Simulation summary

We ran HSEsol on Co₂LiSi (Fm3̄m, cubic) and found that its N(E) within ~0.2 eV of E_F is 0.235 states/eV per atom, its avg. Fermi velocity v_F is 8.591 10⁵ m/s, its shear modulus (VRH average) is 155.2 GPa, its Hill-averaged Young's modulus is 374.1 GPa, its elastic stiffness constant C11 is 404.9 GPa and its elastic stiffness constant C12 is 115.0 GPa. We ran r2SCAN+D3(BJ)-ATM on Ge₂H₈NO₂P (P2₁/c, monoclinic) and found that its lowest Γ-point phonon frequency excluding acoustic modes (imaginary reported as negative) is 30.64 cm^-1, its one-third of the trace of the high-frequency dielectric tensor is 2.949 and its n_∞ (orientational average) is 1.717. When Pd5CuP (P4/mmm) is calculated with SevenNet-l3i5 (machine-learned potential), the V/N is 15.0 Å³ per atom. We ran HSE06 on RaAs₂O₆ (P3̄1m, trigonal) and found that its V/N is 14.0 Å³ per atom. When AsS (F-43m) is calculated with r²SCAN (remark: doubtful: it includes the strain energy of another functional's geometry), the ΔH_f is 0.59 eV per atom. Measurements on AsS (α, realgar, P21/c) find a formation enthalpy of -31.8 kJ/mol, or -0.165 eV/atom (298.15 K). When Cd₂Pb₂SSe₃ (P3m1, trigonal) is calculated with PBEsol, the one-third of the trace of the high-frequency dielectric tensor is 8.121 and the n_∞ (orientational average) is 2.850. When Zr₂GeAs₃ (P4̄m2, tetragonal) is calculated with PBEsol, the lowest Γ-point phonon frequency excluding acoustic modes (imaginary reported as negative) is 73.24 cm^-1. We ran r²SCAN on PtPdSb₄ (P4/mmm, tetragonal) and found that its N(E) within ~0.4 eV of E_F is 0.309 states/eV per atom. We ran PBEsol on HfTiCu (P4/nmm, tetragonal) ((110) biaxial strain, ε = +0.75%) and found that its V/N is 16.5 Å³ per atom. We ran HSE06 on Pd₅Ag₂Se (I4mm, tetragonal) and found that its ΔH_f is -0.19 eV per atom. When Ni₃Cu₂Zn₃ (Immm, orthorhombic) ((001) biaxial strain, ε = -3%) is calculated with PBEsol, the V/N is 11.0 Å³ per atom. When Ti₂Cu₃Al (Cmmm, orthorhombic) is calculated with HSE06, the calculated band gap E_g is 0.00 eV.